Calculated properties

rev-vdW-DF2//r2SCAN+rVV10 predicts that 1,2,4-triazole adsorbed on α-cristobalite SiO2(101) with 4.9 single silanols per nm² (coverage 0.61 per nm², intact) (remark: the same calculation in r2SCAN+rVV10 missed its lab check) has an adsorption energy (negative if bound) of -1.11 eV.
r2SCAN+rVV10 gives adsorbed H<sub>2</sub> on bare Ru(0001) (coverage 0.99 per nm², intact) (remark: this method missed its lab check; partly dissociated, with a bond stretched by over 18%; at best metastable, as a reacted form is lower in r2SCAN+rVV10) an adsorption energy (negative if bound) of -0.68 eV.
ωB97M-V//r2SCAN+rVV10 predicts that atomic Cl adsorbed on fluorinated anatase TiO2(001), with 4.7 terminal F per nm² (coverage 0.78 per nm²) (remark: not checked against measurements; distant slab atoms move, so it may depend on the cell's size; the real surface's reconstruction is left out) has an adsorption energy (negative if bound) of -0.31 eV and an adsorption energy (against half a free Cl2 molecule) of 0.94 eV.
ωB97M-V//r2SCAN+rVV10 predicts that Hf(NMe2)4 adsorbed on bare monoclinic HfO2(001) (coverage 0.95 per nm², intact) (remark: not checked against measurements; partly dissociated, with a bond stretched by over 18%; the clean slab may have lower forms) has an adsorption energy (negative if bound) of -5.52 eV.
HSE06-D3//r2SCAN+rVV10 gives SiHCl3 adsorbed on hydroxylated α-Al2O3(0001), with 15.3 bridging OH per nm² (coverage 0.73 per nm², intact) (remark: not checked against measurements) an adsorption energy (negative if bound) of -0.60 eV.
r2SCAN+rVV10 predicts that BF<sub>3</sub>/Si(100)-(2×1)-H (one H bonded to each dimer atom) (coverage 0.85 per nm², intact) (remark: not checked against measurements) has an adsorption energy (negative if bound) of -0.22 eV.
r2SCAN+rVV10 gives MgCp2 adsorbed on bare Mo(110) (coverage 0.89 per nm², intact) (remark: this method missed its lab check; partly dissociated, with a bond stretched by over 18%) an adsorption energy (negative if bound) of -2.78 eV.
RPA@PBEsol//r2SCAN+rVV10 predicts that atomic O adsorbed on TiN(111), with a full layer of O in the places of the next N (coverage 1.08 per nm²) (remark: not checked against measurements; an idealized termination; a bond of the surface opens) has an adsorption energy (negative if bound) of -4.74 eV.